formula; space group; method; formation energy [eV per atom]
rhombohedral Ba₅Tl₂F₁₂; R-3m; r2SCAN+rVV10; -3.7